polar o-phase (Pca21) ZrO<sub>2</sub> (001) film with 2 layers of metal ions and vacuum on both sides, bulk polarization along c, 1×2 supercell, transfer of 1 O²⁻ per 53 Å² cell to the positive termination from the negative one, polarity assigned as cleaved / LDA on r²SCAN+rVV10 geometries (remark: not checked against measurements; the film left that phase as it relaxed, and what it became depends on the search) / surface excess energy per unit area relative to the parent crystal, averaged over both sides: 1.314 J/m^2 / E − E(bulk monoclinic P21/c): 1134.7 meV per cation / E<sub>vac</sub>(P+ face) − E<sub>vac</sub>(P− face): 0.00 eV
c-HfO<sub>2</sub> (100) slab in vacuum (Fm-3m, 6 cation layers), 2 H<sub>2</sub>O adsorbed on each surface per 25 Å² cell / r²SCAN+rVV10 (remark: not checked against measurements; the film left that phase as it relaxed, and what it became depends on the search) / slab energy in excess of the bulk crystal and free H<sub>2</sub>O at 0 K, divided by the total area of both surfaces: -0.542 J/m^2 / E − E<sub>ref</sub> (ref.: bulk monoclinic P21/c with isolated H<sub>2</sub>O at 0 K): 60.0 meV per cation
slab model of the tetragonal Hf<sub>0.5</sub>Zr<sub>0.5</sub>O<sub>2</sub> (001) surface (P42/nmc, free-standing, 4 cation layers), indexing cell 3.6 × 3.6 × 5.2 Å, alternate-plane Hf/Zr order, substitution per face: 2 × (2 F for one O) per 26 Å² / HSE06 on r²SCAN+rVV10 geometries (remark: not checked against measurements; the film left that phase as it relaxed, and what it became depends on the search) / slab excess energy over the bulk crystal and isolated HF and H<sub>2</sub>O at 0 K, divided by the combined area of both faces: -1.383 J/m^2 / relative energy (references: monoclinic P21/c bulk, free HF and free H<sub>2</sub>O, 0 K): -428.8 meV per cation